Computed values

## amorphous oxide of In and Zn in the atomic ratio 2:1, O atom (bonded to 4 In; 3.25 Å from the defect) at interstitial H (charge -1; as H on metal; nearest metals In at 1.8 Å, In at 2.0 Å, Zn at 2.9 Å, Zn at 3.1 Å and In at 3.4 Å)
HSE06 on r2SCAN geometries results
remark: such values missed their lab check; a learned potential made the glass; usually not the lowest form at this charge; the sign means little, as η is near 1
¹⁷O NMR quadrupolar coupling parameter C_Q: -2.38 MHz

## ScAl2 [Fd-3m], isolated [110] nanowire with a diameter of 0.46 nm, made, 5 atoms per unit cell, composition Al3Sc2, T = 300 K, transport along the wire axis
r2SCAN results
remark: not checked against measurements; magnetic here, unlike the bulk, perhaps spuriously; a lower magnetic state may have been missed
ballistic conductance for a Fermi level shift of -0.2 eV: 0.689 G₀
ballistic conductance for a Fermi level shift of -0.1 eV: 0.0618 G₀
ballistic conductance for a Fermi level shift of +0.1 eV: 0.0606 G₀
ballistic conductance for a Fermi level shift of +0.2 eV: 0.998 G₀

## Al occupying W sites at the coincidence-lattice interface of tetragonal WSi2(110) against Ta-terminated TaN(0001) (WC structure), area per solute 0.71 nm², supercell with 4:9 surface cells, rotation angle 0.2°, in-plane strains in TaN of 3.1% and 2.3%
PBEsol results
remark: not checked against measurements; an idealized interface, with no sites tried inside the TaN
minimum segregation energy over all sites, relative to a substitutional site in bulk WSi2 (negative if bound): -2.05 eV

## isolated Zr adatom at the B-type step (triangular microfacet) on Ti(0001)
transition-state theory on PBEsol results
remark: the same calculation in r2SCAN+rVV10 missed its lab check on barriers
per-path rate constant for hopping along the foot of the step at 25 °C: 290000 s⁻¹
per-path rate constant for hopping along the foot of the step at 100 °C: 6.7e+06 s⁻¹
per-path rate constant for hopping along the foot of the step at 250 °C: 2.5e+08 s⁻¹
per-path rate constant for hopping along the foot of the step at 400 °C: 1.8e+09 s⁻¹

## ordered Mg0.125Zn0.875Se [F-43m], Ti dopant on a Zn site (Ti_{Zn}), ordered alloy, Wyckoff position 4b, coordinated by 4 Se at an average distance of 2.47 Å
r2SCAN results
d_min(Ti–Se), q = +1: 2.51 Å
Δr(Ti) from the lattice site, q = +1: 0.04 Å
d_min(Ti–Se), q = 0: 2.59 Å
Δr(Ti) from the lattice site, q = 0: 0.01 Å

## diffusion of phosphorus along the Σ3 (111)[1-10] symmetrical tilt grain boundary in face-centered cubic iridium
RPBE results
remark: the same calculation in r2SCAN missed its lab check
segregation energy, E_seg, with respect to the most stable bulk site in Ir (negative for attraction): -0.18 eV

## unmodified NiAl (110) surface, ordered monolayer of the carboxylic acid C12H24O3 (R-COOH → RCOO* + ½ H2, R = 11-hydroxyundecyl), 2-molecule cell, 3.46 molecules/nm²
rev-vdW-DF2 results
gauche defect count of the molecular tails: 0 per cell
mean count of surface attachment bonds: 2 per molecule
mean d(O_mol–Al_surf): 1.91 Å

## Ge_2O≡Ge dangling bond near the Ge(001)/Al2O3 interface, 0.9 Å into the Ge from interface 1, the upper (001) face of Ge against Al2O3, total charge 0, reaction: Ge• + HF → Ge-F + H
HISS results
remark: one path at one site in one model; the released atom ends up bonded, not free; the products have a lower arrangement; not checked against measurements
reverse energy barrier: 1.19 eV

## Br-terminated Ge(100)-(2×1) (one Br per dimer atom), etch step H(g) → H (on the site's neighbour Ge), with the surface's Ge-Ge parted (the first reaction of H• near the Ge-Ge back bond of (*Ge)2(*GeBr)GeBr), simulation box with 1.28 nm² in-plane area
r2SCAN+rVV10 results
remark: this method missed its lab check on barriers; a lower path may exist; another bond may react more easily; semilocal DFT tends to lower or remove radicals' barriers; the saddle may be that of another motion
barrier height ΔE‡ above the adsorbed pre-reaction complex: 0.02 eV
transition-state energy relative to the separated reactants: -0.07 eV
reverse activation barrier: 0.99 eV
overall energy barrier (largest rise from any state to a later one): 0.02 eV

## w-aluminium nitride, defect pair of an O dopant on a N site and a Li dopant on an Al site (O_{N}–Li_{Al}), charge 0, spin 1/2, about Cs symmetry, nucleus: N with 3 Al at 1.89 Å and 1 Li at 2.35 Å, with the most spin
HSE06 results
isotropic part of the nitrogen-14 hyperfine tensor: 21.1 MHz
¹⁴N dipolar HFCC A_dip (A∥ = A_iso + 2A_dip): 34.4 MHz
e²Qq/h (¹⁴N): 5.45 MHz
EFG asymmetry (Vxx − Vyy)/Vzz: 0.01
Voronoi atomic spin population ρ: 0.738 electrons
l = 0 projected spin population in the atom's PAW sphere: 0.017 electrons

## gaseous TaMe3, name: trimethyltantalum
binary-encounter-Bethe (BEB) theory on G0W0 levels//ωB97X-D3(BJ) results
remark: not checked against measurements; a ground state's spin is unsure; spin-contaminated
total electron-impact ionization cross section at 50 eV: 16.9 Å²
total electron-impact ionization cross section at 70 eV: 17.2 Å²
total electron-impact ionization cross section at 100 eV: 16.2 Å²
total electron-impact ionization cross section at 200 eV: 12.4 Å²
total electron-impact ionization cross section at 500 eV: 7.07 Å²
total electron-impact ionization cross section at 1000 eV: 4.24 Å²

## Cl adsorbed on clean Pd(111), coverage 1.3 nm⁻², reaction 1/2 Cl2(g) → Cl(surface), periodic surface cell, 0.79 nm² in area
rev-vdW-DF2//r2SCAN+rVV10 results
remark: r2SCAN+rVV10 missed its lab check; its electronic state is in doubt; r2SCAN+rVV10's magnetism here may be an artefact
mean energy change of the reaction on going from zero to this coverage: -1.85 eV

## otherwise H-covered Si(110), band of the Si-C stretch of CH3 bonded to Si (one mode per cell) at the reacting site after the step Ga(CH3)3(g) → Ga(CH3)2* + CH3* (at two bonded surface atoms (bare Si and bare Si)), 1.3 nm² cell
r2SCAN+rVV10 results
remark: the product may have lower forms
average length of the stretching bonds: 1.891 Å
longitudinal Cartesian force constant between the bonded atoms: 12.7 eV/Å²
proportion of the band due to the named motion: 72 %

## a-InGaZnO4 cooled at a rate of 3 × 10¹² K/s, O atom (bonded to 2 Ga and 2 Zn; 3.95 Å from the defect) at an O vacancy holding one H (charge -1; as H on metal; the missing O was bonded to 1 In, 1 Ga and 1 Zn; nearest metals Ga at 1.6 Å, In at 1.9 Å, Zn at 1.9 Å, Ga at 3.2 Å and In at 3.5 Å)
r2SCAN results
remark: such values missed their lab check; a learned potential made the glass; metals trap two of the electrons, and in HSE06 such forms are almost never as stable as charge +1; includes a lasting rearrangement of the glass
¹⁷O NMR quadrupolar coupling parameter C_Q: 1.58 MHz
electric-field-gradient (EFG) asymmetry η: 0.83

## amorphous indium gallium zinc oxide with an atomic ratio of In:Ga:Zn = 5:1:6, O atom (bonded to 1 In and 2 Zn at 1.92 to 2.06 Å), pristine, quenched model 5
HSE06 on r2SCAN geometries results
remark: such values missed their lab check; a learned potential made the glass
¹⁷O NMR quadrupolar coupling parameter C_Q: 5.05 MHz

## V_O near the amorphous-Al2O3/ZnO(11-20) interface, 3.8 Å into the ZnO from interface 1, total charge 0, reaction: the O vacancy + H2 → 2 H on its cations
r2SCAN+rVV10 results
remark: one path at one site in one model; not checked against measurements
initial-state energy on the reaction path, measured from the bare neutral site and isolated H2: 1.66 eV
ETS relative to neutral site + H2(g): 1.90 eV
energy of the final state with respect to the neutral site plus free H2: 0.36 eV